Computed values

Task: estimate the r2SCAN ΔSCF on r2SCAN+rVV10 geometries result for an O atom (in C4H10AlO; bonded to C and Al) of the adsorbed product of the step Si-H* + AlMe2(OiPr) → Si-AlMe(OiPr)* + CH4 on dimerized (100) surface of Si0.5Ge0.5 with (2×1) periodicity and one hydrogen atom adsorbed on each dimer atom (coverage 0.82 per nm²) (remark: its lab check passed, but had no case like this; one random arrangement of the alloy; the product may have lower forms).
Answer: binding energy E_b of the oxygen 1s level with respect to the vacuum level of the surface without adsorbates (calibrated to one measured line) 535.75 eV

Task: estimate the RPBE//rev-vdW-DF2 result for the reaction Ir(hfac)(CO)2(g) + BH3(g) → Ir(s) + BH2OC(CF3)(CHC(CF3)(O))(g) + 2 CO(g) + 1/2 H2(g) (hfac: hexafluoroacetylacetonate) (remark: this method missed its lab check, putting depositions too far uphill).
Answer: ΔE_el for the reaction -0.11 eV, ΔG_rxn (200 °C, each gas at 1 bar) -1.15 eV, ΔG_rxn (300 °C, each gas at 1 bar) -1.36 eV and ΔG_rxn (400 °C, each gas at 1 bar) -1.55 eV

Q: What does RPBE on r2SCAN geometries give for vacancy-mediated migration of cadmium in zirconium (P63/mmc, #194) (on Zr's site, paired with a vacancy of Zr) (remark: not checked against measurements)?
A: The migration barrier within the (001) plane is 0.75 eV, the upper-bound activation energy for migration in three dimensions is 0.79 eV, the maximum saddle-point energy of the dopant-moving jumps, with the lowest dopant–vacancy pair as zero is 0.70 eV and the E_b(solute–vacancy), with E_b > 0 for attraction is 0.08 eV.

Q: What does r2SCAN give for an In atom (bonded to 5 O; 3.08 Å from the defect) at an O vacancy holding one H (charge -1; as H on metal; the missing O was bonded to 2 In and 1 Ga; nearest metals Ga at 1.6 Å, In at 1.9 Å, In at 2.4 Å, In at 3.1 Å and Ga at 3.1 Å) in amorphous oxide of In and Ga in the atomic ratio 2:1 (remark: not checked against measurements; a learned potential made the glass; metals trap two of the electrons, and in HSE06 such forms are almost never as stable as charge +1; without the cell's charged background, about 0.2 eV higher per unit of positive charge; with the core hole its sign may differ)?
A: The ΔE_B(In 1s, initial state) with respect to the pristine-film In average is 0.11 eV and the initial-state In 1s core-level shift (CLS) from the same atom's binding energy in the pristine structure is 0.06 eV.

Task: estimate the PBEsol result for a supported Rh_2 cluster on bare m-ZrO2(-111) (lowest form found, unreacted with the surface) (remark: the same calculation in r2SCAN+rVV10 missed its lab check; rests on an intact structure that is metastable against reacting with the surface).
Answer: E_b = [n E_adatom/slab − E_cluster/slab − (n − 1) E_slab]/n 0.83 eV and energy to remove one atom from the cluster as an isolated adatom 1.66 eV

Task: estimate the r2SCAN+rVV10 result for the reaction O-Mn(C5H5)* + N2H4 → O-Mn(NHNH2)* + CpH (co-reactant's ligand exchange; following O-H* + MnCp2 → O-Mn(C5H5)* + CpH; the grafted Mn is bonded to one O and one OH of the surface) on low-cristobalite SiO2(101) with 4.9 single silanol groups per square nanometre (1.63 nm² cell) (remark: not checked against measurements; other bonds change too; the reference surface isn't in its lowest form).
Answer: E(separated products) − E(separated reactants) 0.38 eV, reaction energy ΔE, separated reactants → adsorbed products (before desorption) -0.59 eV and E_des of the gaseous product 0.97 eV

Q: What does r2SCAN on HSE06 geometries give for a complex of a boron substitutional on gallium and a lithium substitutional on gallium in wurtzite gallium nitride (charge -1, spin 1/2, about C1 symmetry, nucleus: Ga with 4 N at 1.92 to 2.02 Å, 2.02 Å from the atom with the most spin) (remark: the isotropic part lacks core polarization; in a test radical the isotropic part was over 25% off the all-electron value)?
A: The Fermi contact term for ⁶⁹Ga is -91.2 MHz and the axial hyperfine coupling constant b of ⁶⁹Ga (with A∥ = a + 2b) is -2.84 MHz.

Task: estimate the LAK on r2SCAN geometries result for an O atom (bonded to 1 Ga and 2 Zn; 3.54 Å from the defect) at interstitial H (charge -1; as a hydroxyl; nearest metals Zn at 2.5 Å, Zn at 2.5 Å, Zn at 2.6 Å, Zn at 2.6 Å and Zn at 2.9 Å) in amorphous oxide of Ga and Zn in the atomic ratio 1:5 (remark: such values missed their lab check; a learned potential made the glass; it may ionize in a larger cell; metals trap two of the electrons, and in HSE06 such forms are almost never as stable as charge +1; includes a lasting rearrangement of the glass).
Answer: ¹⁷O quadrupolar coupling constant C_Q 5.03 MHz

Task: estimate the rev-vdW-DF2 result for an ordered monolayer of the silanetriol C10H7F17O3Si (O-H* + R-Si(OH)3 → O-Si(OH)2R* + H2O, R = 1H,1H,2H,2H-perfluorodecyl) on hydroxyl-covered m-HfO2(001) bearing 7.6 bridging OH/nm² (2.53 molecules per nm², 2 per cell) (remark: not checked against measurements; the silanes aren't cross-linked).
Answer: SAM formation energy per molecule vs the unfunctionalized surface and gas-phase precursor (negative if exothermic) -1.64 eV and areal reaction energy ΔE/A (uncoated surface and gas as reference, ΔE < 0 favorable) -4.1 eV/nm²

Task: estimate the r2SCAN result for diffusion of H along the (10-11)[1-210] symmetric tilt GB in hcp Ti (remark: this method missed its lab check).
Answer: ΔE for moving the solute from its most stable bulk Ti site to the segregation site (negative = downhill) -0.09 eV

Task: estimate the r2SCAN result for Te-substituted InSb (F-43m, 3.12% Te occupancy on the Sb site, 4.5×10²⁰ cm⁻³) (periodic array of neutral dopants, at the undoped r2SCAN+rVV10 lattice, no spin-orbit coupling) (remark: not checked against measurements).
Answer: cell volume times rms matrix element of the dopant potential between conduction states separated by 0.83 Å⁻¹ and lying 0.74 eV from the band edge 58 eV Å³

Task: estimate the r2SCAN result for an O atom (bonded to 1 In, 1 Ga and 1 Zn; 2.16 Å from the defect) at an O vacancy with one H 2.1 Å away (charge -1; as H on metal; the missing O was bonded to 1 Ga and 3 Zn; the metals nearest to the vacant site are Ga at 1.7 Å, Zn at 1.8 Å, Zn at 2.0 Å, Zn at 2.6 Å and Zn at 2.7 Å) in amorphous InGaZnO4 quenched at 270 K/ps (remark: such values missed their lab check; a learned potential made the glass; it may ionize in a larger cell; metals trap two of the electrons, and in HSE06 such forms are almost never as stable as charge +1; includes a lasting rearrangement of the glass).
Answer: ¹⁷O quadrupolar coupling constant C_Q 5.49 MHz and η (EFG) 0.70

Q: What does harmonic transition-state theory on rev-vdW-DF2 give for Ti(C6H6)2(NH3)(a) → Ti(C6H6)(NH3)(a) + C6H6(a), TiN(100), N/Ti termination (remark: this method missed its lab check on barriers; the path may rise further; only an estimate, as no saddle converged)?
A: The log10 k_fwd (s⁻¹) at 200 °C is 2.5, the log10 k_fwd (s⁻¹) at 300 °C is 4.3, the log10 k_fwd (s⁻¹) at 400 °C is 5.5 and the lg(k_rev/s⁻¹) at 300 °C, site-normalised, unit coverages is -3.0.

Task: estimate the r2SCAN on HSE06 geometries result for a complex of a carbon substitutional on oxygen and a lanthanum substitutional on hafnium in ordered Hf0.5Zr0.5O2 (Pc, #7) (polar orthorhombic phase, Hf and Zr in alternate (001) planes, charge 0, spin 1/2, on the O site with 2 Hf and 2 Zr at a mean 2.19 Å, about C1 symmetry, nucleus: Zr with 6 O at 2.05 to 2.18 Å and 1 C at 2.59 Å, 2.59 Å from the atom with the most spin) (remark: this charge is never the stable one; the isotropic part lacks core polarization; in a test radical the isotropic part was over 25% off the all-electron value).
Answer: anisotropic component (A∥ − A_iso)/2 of the ⁹¹Zr hyperfine tensor -8.77 MHz

Task: estimate the transition-state theory with Eckart tunneling on ωB97M-V//ωB97X-D3(BJ) result for the gas-phase abstraction RhH(CO)4 + CF3 → Rh(CO)4 + CHF3 (remark: not checked against measurements; overstated, as the saddle lies below the reactants).
Answer: log₁₀[k_∞(100 °C)/(cm³ molec⁻¹ s⁻¹)] -13.6, log₁₀[k_∞(200 °C)/(cm³ molec⁻¹ s⁻¹)] -13.7, log₁₀[k_∞(300 °C)/(cm³ molec⁻¹ s⁻¹)] -13.8 and log₁₀[k_∞(400 °C)/(cm³ molec⁻¹ s⁻¹)] -13.8

Q: What does G0W0@ωB97X-D3(BJ)//ωB97X-D3(BJ) give for gaseous Rh(C5Me5)(cod) (name: (1,5-cyclooctadiene)(pentamethylcyclopentadienyl)rhodium) (remark: not checked against measurements)?
A: The IE of occupied level 25, numbered from the top with degenerate levels merged is 17.6 eV, the IE of occupied level 26, numbered from the top with degenerate levels merged is 19.0 eV, the IE of occupied level 27, numbered from the top with degenerate levels merged is 19.9 eV, the IE of occupied level 28, numbered from the top with degenerate levels merged is 20.9 eV, the IE of occupied level 29, numbered from the top with degenerate levels merged is 21.5 eV and the IE of occupied level 30, numbered from the top with degenerate levels merged is 22.7 eV.

Task: estimate the r2SCAN result for helium trapped by the iridium vacancy in IrAl (Pm-3m, #221) (He next to 8 Al and 6 Ir) (remark: the real crystal is probably full of vacancies, unlike this ideal one).
Answer: QTAIM atomic charge q(He) -0.14 e and Bader atomic volume of helium 5.1 Å3

Q: What does PW6B95-D3(BJ)//ωB97X-D3(BJ) give for the gas-phase protolysis Ni(CH2CHCH2)Cp + HBr → NiCpBr + CH3CHCH2 (remark: the same calculation in ωB97M-V missed its lab check on activation energies)?
A: The transition-state enthalpy relative to the separated reactants at 298 K for the triplet pathway is 58.8 kJ mol⁻¹.

Task: estimate the RPBE//rev-vdW-DF2 result for the reaction Si3H8* + Cl* → SiH3SiH2SiH2* + HCl* on Si-terminated MnP-type RhSi(011) (axes b < a < c) precovered with 7.6 Cl per nm² (1.58 nm² cell) (remark: the layer rearranges into a higher form than its reference, and a lower one may exist; it binds differently on the clean surface; the clean surface's value is doubtful).
Answer: ΔE_TS relative to the clean surface (gas-phase reference for both) 2.77 eV

Q: What does ωB97M-V/SMD//B3LYP-D4 give for the first intermediate in the aqueous cleavage of the Ge-O bond of Ge(OH)3-OSiH3 (a cluster model of SiGe's oxide) by oxalic acid (3 further explicit waters, etchant at 1 mol/L, associative path; at this point: adduct)?
A: The Wiberg bond order between the central Ge and the leaving O is 0.65, the IAO charge on the central Ge atom is 1.75 e and the leaving-oxygen IAO charge is -1.00 e.

Task: estimate the r2SCAN+rVV10 result for ZrO2:Mg (Pca2₁, 6.25% cation-site substitution, 3.12% of O sites vacant for charge balance) (clamped to the polar phase's (111) plane at 0% biaxial strain, in its own lowest orientation, one quasi-random Zr30Mg2O62 cell) (remark: not checked against measurements).
Answer: pseudocubic short-axis length 5.053 angstrom, intermediate edge length of the pseudocubic cell 5.095 angstrom and longest pseudocubic lattice parameter 5.234 angstrom

Q: What does optB88-vdW//rev-vdW-DF2 give for the reaction SiH2I2* → SiHI2* + H* on Ni-terminated δ-Ni2Si(100) (axes b < a < c) precovered with 2.9 PF3 per nm² (1.05 nm² cell) (remark: the same calculation in rev-vdW-DF2 missed its lab check on clean surfaces' barriers; the layer rearranges into a higher form than its reference, and a lower one may exist)?
A: The reverse E_a relative to isolated adsorbed products is 0.34 eV, the E_TS relative to the gas-phase reactant is -2.13 eV and the ΔE_TS relative to the clean surface (gas-phase reference for both) is 0.15 eV.

Task: estimate the LAK on r2SCAN geometries result for the metal with the most spin at an O vacancy (charge +1) in amorphous oxide of In and Ga in the atomic ratio 1:2 (remark: not checked against measurements; a learned potential made the glass; the isotropic part lacks core polarization; such forms are almost never the stable ones; some sites may ionize in a larger cell).
Answer: highest ⁶⁹Ga Fermi-contact hyperfine coupling across 21 sites where that is Ga 4059 MHz and scatter (1σ) of the isotropic ⁶⁹Ga hyperfine coupling over 21 sites where that is Ga 856 MHz

Q: What does r2SCAN give for an O atom (bonded to 2 In and 2 Zn; 3.45 Å from the defect) at an O vacancy holding one H (charge +1; as H on metal; the missing O was bonded to 1 In and 3 Zn; nearest metals In at 1.8 Å, Zn at 2.1 Å, Zn at 2.3 Å, Zn at 3.1 Å and Zn at 3.3 Å) in amorphous oxide of In and Zn in the atomic ratio 1:1 (remark: such values missed their lab check; a learned potential made the glass; includes a lasting rearrangement of the glass)?
A: The ¹⁷O quadrupolar coupling constant C_Q is 2.68 MHz and the η (EFG) is 0.28.